CaZn [R-3m], Al replacing Zn, sublattice concentration 1/14
functional: HSE03
N(E) within ~0.4 eV of EF: 0.633 states/eV per atom

Ti12HfIn3 [Imm2]
functional: PET-OMat-S (machine-learned potential)
GH: 44.25 GPa
E_Hill: 115.8 GPa
highest Γ-point phonon frequency of the simulation cell: 253.0 1/cm
energy of mixing ΔE_mix (reference states: Ti3In and Ti3Hf, both in space group P63/mmc): 11.65 meV per atom
Hill-averaged Poisson ratio: 0.309
longitudinal wave speed cL in a polycrystal: 5.081 km/s

Zr3Pd5 [P4/mmm]
functional: DFT (PBEsol)
remark: without LO-TO splitting
highest-frequency Γ mode without LO–TO splitting: 221 1/cm

Sc2GaAl3N6 [P3m1], neutral N vacancy (site 6 of 6), 48-atom cell, from the pure elements
functional: r²SCAN+D3(BJ)-ATM
defect formation energy: 4.6 eV

Pu2Zn3Ga [R-3m]
functional: DFT (PBEsol)
cell volume per atom: 18 Å3/atom

BaZnBiSb [C2/m], neutral C interstitial, 32-atom cell, from the pure elements
functional: optB88-vdW
remark: doubtful: it includes the strain energy of another functional's geometry
defect formation energy: 4.4 eV

ordered Ca2NCl0.5I0.5(11-20) slab [R-3m], t_film = 3.7 Å
functional: DFT (PBEsol)
CBM depth below vacuum: 1.8 eV

Fe5Ir [P4/mmm]
functional: HSE06 hybrid DFT
remark: doubtful: it includes the strain energy of another functional's geometry
enthalpy of formation: -0.2 eV per atom

Ta4CN3 [P-6m2]
functional: HSE06 hybrid DFT
remark: doubtful: it includes the strain energy of another functional's geometry
enthalpy of formation: -1.0 eV per atom

Y3ZnAl2 [P4/mmm], neutral Al vacancy, 24-atom cell
functional: r2SCAN meta-GGA
average outward movement of the atoms coordinating the defect site: -0.059 Å
maximum displacement of a host atom from its unrelaxed position: 0.093 Å

Mg2Al2Se3Te2 [P-3m1], 2D sheet, 1 monolayer
functional: HSE06+D3
VBM depth below vacuum: 5.6 eV

Y2IrNiAl [Imm2]
functional: SevenNet-l3i5 (machine-learned potential)
enthalpy of formation: -0.8 eV per atom